Calculated properties

Within r²SCAN+rVV10, Ta$_{0.52}$Ti$_{0.48}$O$_{2.26}$ glass (remark: a learned potential made the glass; this method failed its lab check; its conductivities tend to be low) is found to have a κ at 300 K in the Allen-Feldman model of 0.806 W/m-K and a thermal diffusivity (300 K) of 0.338 mm²/s.
Within r²SCAN+rVV10, Hf$_{0.66}$Nb$_{0.34}$O$_{2.17}$ glass (remark: a learned potential made the glass; this method failed its lab check; its conductivities tend to be low) is found to have a vibrational thermal conductivity at 100 K in the Allen–Feldman model of 0.390 W/m-K, a vibrational thermal conductivity at 150 K in the Allen–Feldman model of 0.538 W/m-K, a vibrational thermal conductivity at 200 K in the Allen–Feldman model of 0.651 W/m-K, a vibrational thermal conductivity at 250 K in the Allen–Feldman model of 0.735 W/m-K, a vibrational thermal conductivity at 400 K in the Allen–Feldman model of 0.876 W/m-K and a vibrational thermal conductivity at 500 K in the Allen–Feldman model of 0.922 W/m-K.